Simulation summary

orthorhombic Na<sub>4</sub>AlNH<sub>4</sub> in Imm2 was studied in r2SCAN+rVV10, where its density equals 1.70 g/cm^3, its E<sub>compound</sub> − E<sub>competing</sub> phases equals 192 meV atom⁻¹ and its cohesive energy (E<sub>coh</sub>) equals 2.63 eV per atom.
Within BEEF-vdW, Pt5CuIn4 in Pmm2 is found to have a modulus of rigidity of 42 GPa and a tensile modulus of 113 GPa.
Within r²SCAN, a (0001) slab of trigonal Na<sub>2</sub>Ti<sub>3</sub>N<sub>4</sub> in P-3m1 is found to have a surface formation energy of 0.5 J/m2.
Within r2SCAN+rVV10, monoclinic Mn<sub>12</sub>As<sub>3</sub>PTe<sub>6</sub> in Cm is found to have a maximum local magnetic moment of 4.16 μB, a μ<sub>0M</sub> of 0.00 T and an energy of the lowest non-ferromagnetic order relative to the ferromagnetic state of -401 meV per magnetic atom.
monoclinic SrInRuO<sub>5</sub> in P2<sub>1</sub>/c was studied in r²SCAN, where its density equals 5.94 g/cm^3, its E<sub>compound</sub> − E<sub>competing</sub> phases equals 128 meV atom⁻¹ and its cohesive energy (E<sub>coh</sub>) equals 4.89 eV per atom.
Within r2SCAN+U+rVV10, triclinic CuFeO(OH)<sub>2</sub>F in P-1 is found to have a net magnetization of 0.0 Bohr magnetons per atom.
Within r²SCAN, monoclinic RuCrO4 in P2_1/c, no. 14 is found to have a modulus of rigidity of 93 GPa and a tensile modulus of 245 GPa.
Within r²SCAN, orthorhombic La<sub>3</sub>Zr<sub>5</sub>Ta<sub>2</sub> in Pmmn is found to have a net magnetization of 0.0 Bohr magnetons per atom.
Rb2SrBeH6 in P1 was studied in r²SCAN, where its net magnetization equals 0.0 Bohr magnetons per atom.
monoclinic Rb<sub>4</sub>NaGeO<sub>3</sub>(NH)(NH<sub>2</sub>) in C2/c was studied in G0W0 with the Bethe-Salpeter equation (from r2SCAN), where its theoretical optical gap E<sub>opt</sub> from G_0W_0 plus the Bethe-Salpeter equation equals 3.76 eV, its lowest direct exciton energy (G0W0+BSE) equals 3.78 eV and its theoretical exciton binding energy included in the optical gap equals 0.85 eV.
hexagonal Cr<sub>6</sub>Ga<sub>3</sub>CN<sub>2</sub> in P6<sub>3</sub>22 was studied in r²SCAN, where its density equals 6.66 g/cm^3, its E<sub>compound</sub> − E<sub>competing</sub> phases equals 24 meV atom⁻¹, its cohesive energy (E<sub>coh</sub>) equals 4.23 eV per atom and its total DOS at the Fermi energy equals 0.53 per eV per atom.
rhombohedral Mg<sub>3</sub>AgSb<sub>3</sub> in R-3m was studied in r2SCAN+rVV10, where its E<sub>form</sub> equals -0.3 eV per atom.